DFT results

* In-Ga-Zn oxide (amorphous, 3:1:2 metal atomic ratio), O atom (bonded to 4 In at 2.16 to 2.21 Å), quenched structure 2, no defects: r2SCAN (remark: such values missed their lab check; a learned potential made the glass) quadrupole coupling C_Q of ¹⁷O 2.23 MHz, field-gradient asymmetry η 0.61
* amorphous InGaZnO4 (cooled at 3 K/ps), O atom (bonded to 2 In, 1 Ga and 1 Zn; to 1 In, 1 Ga and 1 Zn without the defect; 3.52 Å from the defect) at an O vacancy holding two H (charge +2; as one H on metal and a hydroxyl; the missing O was bonded to 1 In, 1 Ga and 1 Zn; nearest metals In at 2.0 Å, Ga at 2.0 Å, Zn at 2.5 Å, Zn at 2.9 Å and Ga at 2.9 Å): r2SCAN (remark: such values missed their lab check; a learned potential made the glass) quadrupole coupling C_Q of ¹⁷O 1.79 MHz, field-gradient asymmetry η 0.29
* HfAl intermetallic (Cmcm, No. 63), Al_i center: RPBE (remark: not checked against measurements) effective formation energy (stoichiometric crystal at 300 °C) 3.05 eV
* reaction MoOCl4(g) + 6 Si2Cl6(g) + H2(g) → MoSi2(s) + 10 SiCl4(g) + H2O(g): ωB97M(2) with measured sublimation enthalpies and rev-vdW-DF2's formation energy of the solid (remark: the same calculation in ωB97M-V missed its lab check) reaction enthalpy at 298 K -6.14 eV
* amorphous Ga-Zn mixed oxide with a molar Ga-to-Zn ratio of 5:1, O atom (bonded to 3 Ga; 3.48 Å from the defect) at an O vacancy (charge +2; the missing O was bonded to 1 Ga and 2 Zn; nearest metals Ga at 2.3 Å, Zn at 2.9 Å, Ga at 2.9 Å, Zn at 2.9 Å and Ga at 3.3 Å): HSE06 on r2SCAN geometries (remark: such values missed their lab check; a learned potential made the glass) quadrupole coupling C_Q of ¹⁷O 5.64 MHz
* In-Ga-Zn oxide (amorphous, 4:1:1 metal atomic ratio), O atom (bonded to 2 In and 1 Ga; 3.59 Å from the defect) at interstitial H (charge -1; as a hydroxyl; nearest metals Ga at 2.3 Å, In at 2.4 Å, In at 2.6 Å, Zn at 2.7 Å and In at 2.7 Å): r2SCAN (remark: such values missed their lab check; a learned potential made the glass; metals trap two of the electrons, and in HSE06 such forms are almost never as stable as charge +1) quadrupole coupling C_Q of ¹⁷O 5.49 MHz, field-gradient asymmetry η 0.48
* single Cl-for-O substitution in an amorphous oxide with cation composition In:Ga:Zn = 2:3:1, site: O, original coordination: 2 Ga (1.94, 2.06 Å) + 2 In (2.23, 2.37 Å), Fermi level: CBM, reference states: ½Cl2 and ½O2: HSE06 (remark: a learned potential made the glass; not checked against measurements; one site in one model) formation energy (charge +1) 2.12 eV
* Mo(OH)Cl4 adsorbed on Mo(321): RPBE//rev-vdW-DF2 (remark: the same calculation in rev-vdW-DF2 missed its lab check; some starts fell apart, so it may be short-lived) formation energy (against Mo(s), HCl(g), H2O(g) and H2(g)) -5.02 eV
* In-Ga-Zn oxide (amorphous, 3:1:1 metal atomic ratio), O atom (bonded to 1 In, 1 Ga and 2 Zn at 1.87 to 2.31 Å), quenched structure 3, no defects: r2SCAN (remark: such values missed their lab check; a learned potential made the glass) quadrupole coupling C_Q of ¹⁷O 3.56 MHz, field-gradient asymmetry η 0.33
* HfO2 in the polar orthorhombic phase (space group Pca2_1, No. 29) with uncompensated V_O on 3.12% of O sites, (001) film at 0% biaxial strain, Hf32O62 cell, uniform polarization reversal with the polar and spacer layers swapping roles: r2SCAN (remark: not checked against measurements) energy of the reversed state relative to the start, with the dopants left in place 14.8 meV per formula unit, spontaneous polarization (half the charge switched along c) 52.5 μC/cm²
* AlMe2Cl adsorbed on bare α-Al2O3(0001), coverage 0.73 per nm², intact: RPA@PBEsol//r2SCAN+rVV10 (remark: not checked against measurements; counts from the monomer, though the vapour can be largely dimers) adsorption energy (negative if bound) -3.97 eV
* O adatom on freestanding monolayer buckled arsenene: dielectric-dependent range-separated hybrid r2SCAN (remark: an unsure charge correction; such values missed their lab check) transition level above valence band (0/-2) 3.19 eV, transition level below conduction band (0/-2) -0.11 eV, transition level relative to the vacuum level (0/-2) -3.10 eV